We ran r²SCAN on a Zn atom (bonded to 4 O; 2.70 Å from the defect) at interstitial H (charge -1; as a hydroxyl; nearest metals Zn at 2.4 Å, Ga at 2.4 Å, Ga at 2.5 Å, In at 2.7 Å and Zn at 2.7 Å) in amorphous InGaZnO₄ cooled from the melt at 270 K/ps (remark: such values missed their lab check; a learned potential made the glass; the structure isn't a minimum in HSE06; it may ionize in a larger cell; metals trap two of the electrons, and in HSE06 such forms are almost never as stable as charge +1) and found that its quadrupole coupling C_Q of ⁶⁷Zn is 15.4 MHz and its field-gradient asymmetry η is 0.81.
When a Zn atom (with a share of the trapped electrons; neighbours O at 1.97, 2.09 and 2.11 Å; nearest metal Zn at 2.42 Å; 1.53 Å from the defect) at an O vacancy holding one H (charge -1; as H on metal; the missing O was bonded to 4 Zn; nearest metals Zn at 1.5 Å, Zn at 1.7 Å, In at 2.1 Å, Zn at 2.7 Å and Zn at 3.3 Å) in amorphous In-Ga-Zn oxide (In:Ga:Zn = 1:1:4) is calculated with LAK on r2SCAN geometries (remark: such values missed their lab check; a learned potential made the glass; it may ionize in a larger cell; metals trap two of the electrons, and in HSE06 such forms are almost never as stable as charge +1), the quadrupole coupling C_Q of ⁶⁷Zn is 13.8 MHz and the field-gradient asymmetry η is 0.65.